{"formula": "WPS5", "sg": "C2/c", "xc": "PET-MAD-S 1.6 (machine-learned potential)", "minimum optical phonon frequency ω_min at the Γ point (imaginary modes negative) [cm^-1]": 57.18}
{"formula": "ZnNi5", "sg": "Cmmm", "xc": "rVV10", "minimum optical phonon frequency ω_min at the Γ point (imaginary modes negative) [cm^-1]": 160.8}
{"formula": "intermetallic MgCd8", "sg": "I4/mmm", "xc": "PET-OMAD-S (machine-learned potential)", "minimum optical phonon frequency ω_min at the Γ point (imaginary modes negative) [cm^-1]": 50.60}
{"formula": "intermetallic TiTa2Mo", "sg": "Fm-3m", "xc": "EAM (force field)", "minimum optical phonon frequency ω_min at the Γ point (imaginary modes negative) [cm^-1]": 130.2}
{"formula": "CdHgSTe", "sg": "P3m1", "case": "+1.5% biaxial strain in the (11-20) plane", "xc": "r2SCAN", "minimum optical phonon frequency ω_min at the Γ point (imaginary modes negative) [cm^-1]": 26.81}
{"formula": "Pd2SbTe3", "sg": "P-3m1", "xc": "PET-OMat-S (machine-learned potential)", "minimum optical phonon frequency ω_min at the Γ point (imaginary modes negative) [cm^-1]": 59.37}
{"formula": "intermetallic Co4IrNiAl6", "sg": "P4mm", "xc": "SevenNet-l3i5 (machine-learned potential)", "minimum optical phonon frequency ω_min at the Γ point (imaginary modes negative) [cm^-1]": 60.22}
{"formula": "lead bismuth oxide Pb4Bi2O", "sg": "I4/mmm", "xc": "MACE-MPA-0 (machine-learned potential)", "minimum optical phonon frequency ω_min at the Γ point (imaginary modes negative) [cm^-1]": -141.4}